DFT results

YTlGeBr6 (P312) by LDA (remark: doubtful: it includes the strain energy of another functional's geometry) -> energy of formation -1.5 eV per atom
FePd3Au(0 0 1) surface (C2/c, no. 15), film 9.0 angstroms in thickness by PBEsol -> work function 5.1 eV
1T-TiS2, Ir at the Ti position, substituted fraction x = 1/9 by r2SCAN (remark: doubtful: it includes the strain energy of another functional's geometry) -> substitution energy 3.8 eV
AgSbS2 (Pnma), (100) surface, 12.3 Å film by HSEsol+SOC -> electron affinity 4.9 eV
CsLiHgF6 (P312), (11-20) surface, 8.2 Å film by r2SCAN (remark: doubtful: the cells may differ in a second way, such as a distortion that only some of them made, so their differences needn't come from the stated change) -> ionization potential 7.7 eV
Th2N2Se (P-3m1, no. 164), Te at the Se position, substituted fraction x = 1/6 by mBEEF (remark: doubtful: it includes the strain energy of another functional's geometry) -> substitution energy 1.2 eV
In3AlAs4 (Amm2), Ga substituting for In (site 1 of 2), 1 in 12 by HSE06 (remark: doubtful: it includes the strain energy of another functional's geometry) -> substitution energy -0.1 eV
Mg3CuAl3Ge2 (P31m), Sb substituting for Ge, 1 in 6 by r2SCAN -> lattice constant a 6.745 Å, lattice constant c 4.041 Å, mean distance from the doped site to its 9 nearest neighbours 2.909 Å, change in volume per atom 2.703 %
AlB2-type MnB2 (P6/mmm, no. 191), Be at the Mn position, substituted fraction x = 1/8 by optB86b-vdW -> density of states within about 0.4 eV of the Fermi level 0.291 states/eV per atom, spin polarisation near the Fermi level 6.80 %, net spin moment of the cell 4.13 μB, largest spin moment on one atom 2.598 μB
Mg3BN3 (P6_3/m, no. 176), neutral native B interstitial, 28 atoms/cell by mBJ -> calculated widest gap near the Fermi level 1.173 eV, calculated gap between filled and empty levels 1.173 eV
SrIr2SnSb(1 0 0) surface (P4/nmm, no. 129), film 8.8 angstroms in thickness by HSE06 -> calculated band gap 0.0 eV
MgPb4S4Se (Imm2, no. 44) by r2SCAN -> mean electron mass 0.23 electron masses
Mg5Ag4Cu (P4/mmm), neutral Mg vacancy (site 1 of 3), 40-atom cell, from the pure elements by MACE-MPA-0 (machine-learned potential) -> defect formation energy 1.3 eV
rock-salt PbSe (Fm-3m, no. 225), Si at the Pb position, with 6.25% silicon by rev-vdW-DF2 -> calculated gap between filled and empty levels 0.135 eV
ZrMoO5 (C2/c, no. 15), Cl at the O position (site 2 of 3), substituted fraction x = 1/20 by SCAN -> calculated widest gap near the Fermi level 1.699 eV, calculated gap between filled and empty levels 0.872 eV
VRh3(0001) surface (P6_3/mmc, no. 194), film 8.5 angstroms in thickness by LDA (remark: doubtful: it includes the strain energy of another functional's geometry) -> surface energy 3.0 J/m²
NaCaP (F-43m), (110) surface, 19.0 Å film by HSE06 -> mean distance to the nearest neighbour 2.886 Å, distance between the film's outermost nuclei 17.07 Å, shortest distance between two atoms 2.796 Å
LaCoC2 (Cc, no. 9), Mn at the Co position, substituted fraction x = 1/8 by r2SCAN (remark: doubtful: the moment doesn't fit the electron count, so bands are partly filled on this k-mesh) -> calculated gap between filled and empty levels 0.000 eV
LiNaPb2Br5Cl (P1, no. 1) by PBEsol+D3(BJ) (remark: doubtful: it includes the strain energy of another functional's geometry) -> energy of mixing from LiNaPb2Cl6 and LiNaPb2Br6 in the R3 structure 0.584 meV/atom
Ti2TaSiGe5 (C2) by HSE06 -> energy of formation -0.4 eV per atom
Cd4HgSTe4(11-20) surface (R3m, no. 160), film 4.5 angstroms in thickness by r2SCAN -> surface energy 0.2 J/m²
Y2Ir3Si5 (C2/c, no. 15) by r2SCAN -> density of states within about 0.4 eV of the Fermi level 0.336 states/eV per atom
Pu2Ni2In (P4/mbm) by PBEsol (remark: not the ground state) -> density of states within about 0.2 eV of the Fermi level 3.254 states/eV per atom, spin polarisation near the Fermi level 82.50 %, largest spin moment on one atom 4.642 μB
MoPt5, (010) film, about 12 Å thick by PBEsol -> work function 5.3 eV
BaSiF6(1 1 0) surface (Fm-3m, no. 225), film 12.1 angstroms in thickness by HSE12+SOC -> calculated band gap 7.6 eV
SrMgAg5 (I-4m2), (100) surface, 7.2 Å film by r²SCAN+SOC (remark: doubtful: it includes the strain energy of another functional's geometry) -> surface energy 0.9 J/m²
La12AlSn3 (P4/mmm, no. 123) by OFR2 -> density of states within about 0.4 eV of the Fermi level 1.219 states/eV per atom
Cd7S6Se (R3m, no. 160), As at the S position (site 2 of 6), substituted fraction x = 1/18 by HSE06 (remark: doubtful: it includes the strain energy of another functional's geometry) -> substitution energy 2.7 eV
IrRh3 (Pmmm), (110) surface, 4.4 Å film by PBEsol -> surface energy 2.5 J/m²
Ru3PtAl4 (R-3m), neutral Ru-on-Al antisite (8-fold site), 32-atom cell, from the pure elements by r2SCAN -> defect formation energy 3.3 eV
HfPtPd2Te8 (P3m1, no. 156), neutral Te vacancy (site 7 of 8), 36 atoms/cell by r2SCAN -> density of states within about 0.4 eV of the Fermi level 0.428 states/eV per atom
PbSnPo2(11-20) surface (R-3m, no. 166), film 4.6 angstroms in thickness by HSE06 -> calculated band gap 1.0 eV